DFT results

compound & space group & case & theory & Debye temperature derived from elastic moduli [K] \\
\hline
Ba₂CaSb₂ & No. 164 & - & r2SCAN & 135.3 \\
Zr₄N₃ & No. 12 & - & r2SCAN & 553.9 \\
MnIrNiAl & No. 47 & - & LDA & 397.0 \\
YCuS₂ & No. 12 & on the lattice of YCuSe2 & HSE06 & 307.7 \\
Ag₃TaSSe₃ & No. 160 & - & PBEsol & 162.1 \\
Ca₃NbN₃ & No. 63 & - & r2SCAN & 475.3 \\
TiSn₄ & No. 65 & - & rVV10 & 243.7 \\
Ca₃YNP₂ & No. 71 & - & optPBE-vdW & 469.5 \\
Li₂MgY₃S₆ & No. 12 & - & HSE06 & 413.9 \\
Sc₄AlSiNO₈ & No. 14 & - & HSE06 & 669.0 \\
Pb4MgSe2Te3 & I4mm & - & PBEsol & 184.5 \\
Nb₅Ir & No. 12 & - & PBEsol & 354.4 \\
AuSbO₂ & No. 12 & - & SevenNet-l3i5 (machine-learned potential) & 177.7 \\
InAsO4 & P21/c & - & PBEsol & 574.8 \\
InPS₂Se₂ & No. 1 & - & PBEsol & 192.5 \\
ordered Mg₀.₂₅Zn₀.₇₅Se & No. 115 & - & BLYP & 266.3 \\
Ir4Zn3In3 & P2/m & - & r2SCAN & 247.4 \\
ordered CaSi₀.₂₅Ge₀.₇₅ & No. 8 & - & r2SCAN & 380.2 \\
Ce2GaAl4Si & Amm2 & - & r2SCAN & 387.1 \\
Lu₃CP & No. 63 & - & r2SCAN & 320.8 \\
In₅GaNAs₅ & No. 8 & - & PET-OMat-S (machine-learned potential) & 246.4 \\
ZrPdGe & P-6m2 & - & PET-OMAD-S (machine-learned potential) & 346.5 \\
ZrIrCo₄ & No. 216 & - & r2SCAN & 385.6 \\
Sc₂SbS & No. 166 & - & r2SCAN & 398.0 \\